First-principles data

LAK on r²SCAN geometries gives an In atom (neighbours O at 2.06, 2.11, 2.21, 2.30, 2.33 and 2.34 Å; nearest metal Ga at 3.10 Å; 2.89 Å from the defect) at interstitial H (charge 0; as H on metal; nearest metals Zn at 1.7 Å, Ga at 2.1 Å, Ga at 2.6 Å, In at 2.9 Å and In at 3.3 Å) in a-InGaZnO4 model prepared by cooling at 3 K/ps (remark: a learned potential made the glass; the structure isn't a minimum in HSE06; the isotropic part lacks core polarization; this form is never the stable one in HSE06) an isotropic ¹¹⁵In HFCC of -58.0 MHz, a ¹¹⁵In HFCC (smallest-magnitude principal component) of -56.9 MHz, a ¹¹⁵In HFCC (intermediate-magnitude principal component) of -57.7 MHz and a principal value of A(¹¹⁵In) with the largest magnitude of -59.3 MHz.
r2SCAN meta-GGA predicts that an In atom (neighbours O at 2.09, 2.10, 2.13, 2.14 and 2.15 Å; nearest metal Ga at 3.30 Å; 5.22 Å from the defect) at an O vacancy (charge +1; the missing O was bonded to 1 In, 1 Ga and 2 Zn; nearest metals Zn at 2.1 Å, Zn at 2.1 Å, In at 2.5 Å, Ga at 2.9 Å and Ga at 3.2 Å) in non-crystalline In–Ga–Zn oxide with [In]:[Ga]:[Zn] = 3:1:2 (remark: not checked against measurements; a learned potential made the glass; it may ionize in a larger cell; this method's Ga and In couplings were 30 to 70% too small in two measured radicals; the isotropic part lacks core polarization; this form is never the stable one in HSE06) has an isotropic ¹¹⁵In HFCC of 195 MHz, a ¹¹⁵In HFCC (smallest-magnitude principal component) of 193 MHz, a ¹¹⁵In HFCC (intermediate-magnitude principal component) of 194 MHz and a principal value of A(¹¹⁵In) with the largest magnitude of 198 MHz.
LAK on r²SCAN geometries gives an In atom (neighbours O at 2.12, 2.13 and 2.14 Å; nearest metal In at 3.14 Å; 1.74 Å from the defect) with the most spin in its sphere at an O vacancy (charge +1; the missing O was bonded to 1 In and 2 Ga; nearest metals In at 1.7 Å, Ga at 2.0 Å, Ga at 2.0 Å, Ga at 3.6 Å and Ga at 3.8 Å) in non-crystalline In–Ga–Zn oxide with [In]:[Ga]:[Zn] = 1:2:1 (remark: not checked against measurements; a learned potential made the glass; the isotropic part lacks core polarization; this form is never the stable one in HSE06) an isotropic ¹¹⁵In HFCC of 6044 MHz, a ¹¹⁵In HFCC (smallest-magnitude principal component) of 5942 MHz, a ¹¹⁵In HFCC (intermediate-magnitude principal component) of 5946 MHz and a principal value of A(¹¹⁵In) with the largest magnitude of 6243 MHz.
LAK on r²SCAN geometries gives an In atom (neighbours O at 2.04, 2.05, 2.11 and 2.14 Å; nearest metal Ga at 3.35 Å; 4.82 Å from the defect) at an O vacancy (charge +1; the missing O was bonded to 3 Ga; nearest metals Ga at 1.9 Å, Ga at 2.1 Å, Ga at 2.3 Å, Ga at 3.3 Å and In at 3.4 Å) in non-crystalline In-Ga oxide of metal composition In:Ga = 1:1 (remark: not checked against measurements; a learned potential made the glass; the structure isn't a minimum in HSE06; it may ionize in a larger cell; the isotropic part lacks core polarization; this form is never the stable one in HSE06) an isotropic ¹¹⁵In HFCC of 115 MHz, a ¹¹⁵In HFCC (smallest-magnitude principal component) of 111 MHz, a ¹¹⁵In HFCC (intermediate-magnitude principal component) of 112 MHz and a principal value of A(¹¹⁵In) with the largest magnitude of 121 MHz.
LAK on r²SCAN geometries gives an In atom (neighbours O at 2.11, 2.12, 2.14, 2.19 and 2.20 Å; nearest metal Ga at 2.91 Å; 2.12 Å from the defect) at an O vacancy (charge +1; the missing O was bonded to 1 In and 2 Ga; nearest metals Ga at 1.7 Å, In at 2.1 Å, Ga at 2.1 Å, Ga at 3.2 Å and In at 3.2 Å) in amorphous In-Ga oxide (In:Ga = 3:1) (remark: not checked against measurements; a learned potential made the glass; the isotropic part lacks core polarization; this form is never the stable one in HSE06) an isotropic ¹¹⁵In HFCC of 396 MHz, a ¹¹⁵In HFCC (smallest-magnitude principal component) of 348 MHz, a ¹¹⁵In HFCC (intermediate-magnitude principal component) of 352 MHz and a principal value of A(¹¹⁵In) with the largest magnitude of 486 MHz.
HSE06 on r²SCAN geometries predicts that an In atom (neighbours O at 2.07, 2.08, 2.11, 2.27 and 2.35 Å; nearest metal In at 2.94 Å; 2.29 Å from the defect) at an O vacancy (charge +1; the missing O was bonded to 4 In; nearest metals In at 2.0 Å, In at 2.3 Å, In at 2.4 Å, In at 2.8 Å and Zn at 3.7 Å) in non-crystalline In-Zn oxide of metal composition In:Zn = 2:1 (remark: not checked against measurements; a learned potential made the glass; the structure isn't a minimum in HSE06; it may ionize in a larger cell; this method's Ga and In couplings were 30 to 70% too small in two measured radicals; the isotropic part lacks core polarization; this form is never the stable one in HSE06) has an isotropic ¹¹⁵In HFCC of 54.8 MHz, a ¹¹⁵In HFCC (smallest-magnitude principal component) of 46.8 MHz, a ¹¹⁵In HFCC (intermediate-magnitude principal component) of 47.7 MHz and a principal value of A(¹¹⁵In) with the largest magnitude of 70.0 MHz.
LAK on r²SCAN geometries predicts that an In atom (neighbours O at 2.10, 2.13, 2.17, 2.17, 2.48 and 2.50 Å; nearest metal Zn at 3.10 Å; 4.75 Å from the defect) at an O vacancy (charge +1; the missing O was bonded to 2 In and 1 Zn; nearest metals Zn at 1.7 Å, In at 2.1 Å, In at 2.1 Å, Zn at 2.9 Å and Zn at 3.2 Å) in non-crystalline In-Zn oxide of metal composition In:Zn = 1:2 (remark: not checked against measurements; a learned potential made the glass; the isotropic part lacks core polarization; this form is never the stable one in HSE06) has an isotropic ¹¹⁵In HFCC of 65.6 MHz, a ¹¹⁵In HFCC (smallest-magnitude principal component) of 63.3 MHz, a ¹¹⁵In HFCC (intermediate-magnitude principal component) of 63.8 MHz and a principal value of A(¹¹⁵In) with the largest magnitude of 69.6 MHz.
r2SCAN meta-GGA gives an In atom (neighbours O at 2.12, 2.15, 2.16, 2.20, 2.25 and 2.49 Å; nearest metal Zn at 3.04 Å; 5.0 Å from the defect) at an O vacancy (charge +1; the missing O was bonded to 3 In; nearest metals In at 2.1 Å, In at 2.5 Å, In at 2.6 Å, In at 3.1 Å and In at 3.3 Å) in non-crystalline In-Zn oxide of metal composition In:Zn = 5:1 (remark: not checked against measurements; a learned potential made the glass; it may ionize in a larger cell; this method's Ga and In couplings were 30 to 70% too small in two measured radicals; the isotropic part lacks core polarization; this form is never the stable one in HSE06) an isotropic ¹¹⁵In HFCC of 120 MHz, a ¹¹⁵In HFCC (smallest-magnitude principal component) of 119 MHz, a ¹¹⁵In HFCC (intermediate-magnitude principal component) of 120 MHz and a principal value of A(¹¹⁵In) with the largest magnitude of 122 MHz.
r2SCAN meta-GGA predicts that an In atom (neighbours O at 2.14, 2.18, 2.19, 2.20, 2.27 and 2.29 Å; nearest metal Ga at 3.02 Å; 3.91 Å from the defect) at an O vacancy (charge +1; the missing O was bonded to 2 In and 1 Ga; nearest metals In at 1.9 Å, Ga at 2.2 Å, In at 2.2 Å, Zn at 3.8 Å and In at 3.9 Å) in amorphous In-Ga-Zn oxide (In:Ga:Zn = 2:1:1) (remark: not checked against measurements; a learned potential made the glass; this method's Ga and In couplings were 30 to 70% too small in two measured radicals; the isotropic part lacks core polarization; this form is never the stable one in HSE06) has an isotropic ¹¹⁵In HFCC of -21.2 MHz, a ¹¹⁵In HFCC (smallest-magnitude principal component) of -20.9 MHz, a ¹¹⁵In HFCC (intermediate-magnitude principal component) of -21.2 MHz and a principal value of A(¹¹⁵In) with the largest magnitude of -21.4 MHz.
LAK on r²SCAN geometries gives an In atom (neighbours O at 2.03, 2.12, 2.12, 2.35, 2.38 and 2.54 Å; nearest metal Zn at 3.15 Å; 4.85 Å from the defect) at an O vacancy (charge +1; the missing O was bonded to 4 In; nearest metals In at 1.9 Å, In at 2.2 Å, In at 2.7 Å, In at 2.7 Å and Zn at 3.1 Å) in amorphous In-Zn oxide (In:Zn = 1:1) (remark: not checked against measurements; a learned potential made the glass; it may ionize in a larger cell; the isotropic part lacks core polarization; this form is never the stable one in HSE06) an isotropic ¹¹⁵In HFCC of 62.5 MHz, a ¹¹⁵In HFCC (smallest-magnitude principal component) of 61.4 MHz, a ¹¹⁵In HFCC (intermediate-magnitude principal component) of 61.5 MHz and a principal value of A(¹¹⁵In) with the largest magnitude of 64.5 MHz.
HSE06 on r²SCAN geometries predicts that an In atom (neighbours O at 2.04, 2.08, 2.10, 2.18 and 2.19 Å; nearest metal Ga at 2.99 Å; 4.67 Å from the defect) at an O vacancy holding one H (charge 0; as H on metal; the missing O was bonded to 1 In and 2 Ga; nearest metals Ga at 1.8 Å, Ga at 2.0 Å, In at 2.1 Å, Ga at 3.6 Å and Ga at 3.6 Å) in non-crystalline In-Ga oxide of metal composition In:Ga = 1:5 (remark: not checked against measurements; a learned potential made the glass; it may ionize in a larger cell; this method's Ga and In couplings were 30 to 70% too small in two measured radicals; the isotropic part lacks core polarization; this form is never the stable one in HSE06) has an isotropic ¹¹⁵In HFCC of 180 MHz, a ¹¹⁵In HFCC (smallest-magnitude principal component) of 179 MHz, a ¹¹⁵In HFCC (intermediate-magnitude principal component) of 180 MHz and a principal value of A(¹¹⁵In) with the largest magnitude of 181 MHz.
r2SCAN meta-GGA gives an In atom (neighbours O at 2.10, 2.16, 2.20 and 2.32 Å; nearest metal Ga at 3.02 Å; 2.14 Å from the defect) with the most spin in its sphere at an O vacancy (charge +1; the missing O was bonded to 1 In, 1 Ga and 1 Zn; nearest metals Ga at 1.7 Å, Zn at 2.0 Å, In at 2.1 Å, In at 3.2 Å and Zn at 3.5 Å) in non-crystalline In–Ga–Zn oxide with [In]:[Ga]:[Zn] = 2:3:1 (remark: not checked against measurements; a learned potential made the glass; this method's Ga and In couplings were 30 to 70% too small in two measured radicals; the isotropic part lacks core polarization; this form is never the stable one in HSE06) an isotropic ¹¹⁵In HFCC of 5402 MHz, a ¹¹⁵In HFCC (smallest-magnitude principal component) of 5304 MHz, a ¹¹⁵In HFCC (intermediate-magnitude principal component) of 5305 MHz and a principal value of A(¹¹⁵In) with the largest magnitude of 5598 MHz.
HSE06 on r²SCAN geometries gives an In atom (neighbours O at 2.16, 2.16, 2.17 and 2.17 Å; nearest metal In at 3.14 Å; 1.96 Å from the defect) with the most spin in its sphere at an O vacancy (charge +1; the missing O was bonded to 3 In; nearest metals In at 2.0 Å, In at 2.1 Å, In at 2.5 Å, In at 3.4 Å and In at 3.7 Å) in amorphous-phase In2O3 (remark: not checked against measurements; a learned potential made the glass; this method's Ga and In couplings were 30 to 70% too small in two measured radicals; the isotropic part lacks core polarization; this form is never the stable one in HSE06) an isotropic ¹¹⁵In HFCC of 2079 MHz, a ¹¹⁵In HFCC (smallest-magnitude principal component) of 2007 MHz, a ¹¹⁵In HFCC (intermediate-magnitude principal component) of 2009 MHz and a principal value of A(¹¹⁵In) with the largest magnitude of 2220 MHz.
HSE06 on r²SCAN geometries predicts that an In atom (neighbours O at 2.04, 2.08, 2.08, 2.24 and 2.25 Å; nearest metal Ga at 3.06 Å; 5.02 Å from the defect) at an O vacancy (charge +1; the missing O was bonded to 3 Ga; nearest metals Ga at 1.7 Å, Ga at 1.8 Å, Ga at 1.9 Å, Zn at 3.5 Å and Zn at 3.5 Å) in non-crystalline In–Ga–Zn oxide with [In]:[Ga]:[Zn] = 1:3:2 (remark: not checked against measurements; a learned potential made the glass; this method's Ga and In couplings were 30 to 70% too small in two measured radicals; the isotropic part lacks core polarization; this form is never the stable one in HSE06) has an isotropic ¹¹⁵In HFCC of 61.6 MHz, a ¹¹⁵In HFCC (smallest-magnitude principal component) of 59.0 MHz, a ¹¹⁵In HFCC (intermediate-magnitude principal component) of 59.5 MHz and a principal value of A(¹¹⁵In) with the largest magnitude of 66.2 MHz.
r2SCAN meta-GGA gives an In atom (neighbours O at 2.13, 2.15, 2.16, 2.18, 2.37 and 2.39 Å; nearest metal Zn at 3.19 Å; 4.53 Å from the defect) at interstitial H (charge 0; as H on metal; nearest metals Zn at 1.8 Å, In at 2.0 Å, Zn at 3.1 Å, In at 3.1 Å and Zn at 3.1 Å) in non-crystalline In–Ga–Zn oxide with [In]:[Ga]:[Zn] = 4:2:3 (remark: a learned potential made the glass; the structure isn't a minimum in HSE06; this method's Ga and In couplings were 30 to 70% too small in two measured radicals; the isotropic part lacks core polarization; this form is never the stable one in HSE06) an isotropic ¹¹⁵In HFCC of -92.0 MHz, a ¹¹⁵In HFCC (smallest-magnitude principal component) of -89.0 MHz, a ¹¹⁵In HFCC (intermediate-magnitude principal component) of -93.0 MHz and a principal value of A(¹¹⁵In) with the largest magnitude of -94.0 MHz.
LAK on r²SCAN geometries gives an In atom (neighbours O at 2.04, 2.09, 2.20, 2.21 and 2.27 Å; nearest metal Ga at 3.01 Å; 4.7 Å from the defect) at interstitial H (charge 0; as H on metal; nearest metals Zn at 1.7 Å, Ga at 2.5 Å, In at 2.8 Å, Ga at 2.9 Å and In at 2.9 Å) in amorphous In-Ga-Zn oxide (In:Ga:Zn = 3:2:1) (remark: a learned potential made the glass; the isotropic part lacks core polarization; this form is never the stable one in HSE06) an isotropic ¹¹⁵In HFCC of 36.3 MHz, a ¹¹⁵In HFCC (smallest-magnitude principal component) of 34.0 MHz, a ¹¹⁵In HFCC (intermediate-magnitude principal component) of 34.1 MHz and a principal value of A(¹¹⁵In) with the largest magnitude of 40.7 MHz.
LAK on r²SCAN geometries predicts that an In atom (neighbours O at 2.01, 2.11, 2.22, 2.34 and 2.37 Å; nearest metal Ga at 2.94 Å; 2.32 Å from the defect) at an O vacancy (charge +1; the missing O was bonded to 3 In and 1 Ga; nearest metals Ga at 1.9 Å, In at 2.3 Å, In at 2.6 Å, In at 2.6 Å and Ga at 3.2 Å) in non-crystalline In–Ga–Zn oxide with [In]:[Ga]:[Zn] = 1:4:1 (remark: not checked against measurements; a learned potential made the glass; the isotropic part lacks core polarization; this form is never the stable one in HSE06) has an isotropic ¹¹⁵In HFCC of 635 MHz, a ¹¹⁵In HFCC (smallest-magnitude principal component) of 614 MHz, a ¹¹⁵In HFCC (intermediate-magnitude principal component) of 617 MHz and a principal value of A(¹¹⁵In) with the largest magnitude of 676 MHz.
r2SCAN meta-GGA gives an In atom (neighbours O at 2.18, 2.19, 2.21, 2.24 and 2.26 Å; nearest metal Zn at 3.16 Å; 4.48 Å from the defect) at interstitial H (charge 0; as H on metal; nearest metals Zn at 1.8 Å, Zn at 1.8 Å, Zn at 1.8 Å, In at 2.9 Å and Zn at 3.3 Å) in non-crystalline In–Ga–Zn oxide with [In]:[Ga]:[Zn] = 5:1:6 (remark: a learned potential made the glass; the structure isn't a minimum in HSE06; this method's Ga and In couplings were 30 to 70% too small in two measured radicals; the isotropic part lacks core polarization; this form is never the stable one in HSE06) an isotropic ¹¹⁵In HFCC of -52.1 MHz, a ¹¹⁵In HFCC (smallest-magnitude principal component) of -49.9 MHz, a ¹¹⁵In HFCC (intermediate-magnitude principal component) of -53.0 MHz and a principal value of A(¹¹⁵In) with the largest magnitude of -53.5 MHz.